First-principles data

At the HSE level, a magnesium substitutional on indium (next to 2 As and 2 P) in triclinic In₂Ga₄P₃As₃ (No. 1) (1 in 4) (remark: doubtful: it includes the strain energy of another functional's geometry) shows a substitution energy of 0.21 eV. According to MACE-MPA-0 (machine-learned potential), a tin substitutional on silicon in trigonal tantalum disilicide (No. 151) (1 in 18) has a substitution energy of 2.18 eV. At the GGA-PBEsol level, a nickel substitutional on aluminum (site 1 of 3) in monoclinic Al₃B₃P₄As₂ (No. 8) (1 in 6) shows a substitution energy of 0.16 eV. At the GGA-PBEsol level, a hafnium substitutional on cadmium in tetragonal cadmium diarsenide (No. 98) (1 in 8) shows a substitution energy of 0.62 eV. According to DFT-LDA, a phosphorus substitutional on sulfur in monoclinic Ge₄SSe₃ (No. 4) (1 in 4) (remark: doubtful: it includes the strain energy of another functional's geometry) has a substitution energy of 1.44 eV. At the r²SCAN level, a tin substitutional on zinc in trigonal Mg₃Y₃AgCuZn (No. 143) (1 in 6) shows a substitution energy of -1.20 eV. At the HSE level, a silicon substitutional on germanium (4-fold site) in tetragonal Ca₂Pd₄SnGe₃ (No. 115) (1 in 12) shows a substitution energy of 0.10 eV. At the GGA-PBEsol level, a gold substitutional on copper in tetragonal SrCuGe (No. 129) (1 in 8) shows a substitution energy of -0.35 eV. At the HSE level, a germanium substitutional on silicon (site 2 of 4) in orthorhombic HfTi₄Mo₃Si₈ (No. 25) (1 in 16) (remark: doubtful: it includes the strain energy of another functional's geometry) shows a substitution energy of 0.16 eV. According to r²SCAN, a cadmium substitutional on aluminum (site 3 of 3) in monoclinic FeCo₆Al₅ (No. 12) (1 in 15) has a substitution energy of 2.78 eV. At the GGA-PBEsol level, a selenium substitutional on tellurium (next to 1 Cu and 2 Pd) in monoclinic PdCuTe₄ (No. 10) (1 in 32) (remark: doubtful: this method may have relaxed the cell to another structure than the given one) shows a substitution energy of 0.11 eV. According to r²SCAN, a cobalt substitutional on platinum (site 2 of 4) in tetragonal Zr₂Pt₉Sn (No. 123) (1 in 18) has a substitution energy of 1.28 eV. According to r²SCAN, an yttrium substitutional on hafnium in rhombohedral Hf₂CSn (No. 166) (1 in 14) has a substitution energy of -0.05 eV. According to vdW-DF2, Sn substituting for Al (site 1 of 3) in RuCu4Al10 (I4/mmm) (1 in 20) (remark: doubtful: it includes the strain energy of another functional's geometry) has a substitution energy of 1.20 eV. According to SevenNet-0 (machine-learned potential), a chlorine substitutional on oxygen (site 2 of 3) in orthorhombic BaCaHf₂O₆ (No. 44) (1 in 18) has a substitution energy of 3.64 eV. At the r2SCAN+rVV10+SOC level, a tungsten substitutional on tantalum in tetragonal TaNi₂Al₅ (No. 139) (1 in 5) shows a substitution energy of 1.25 eV.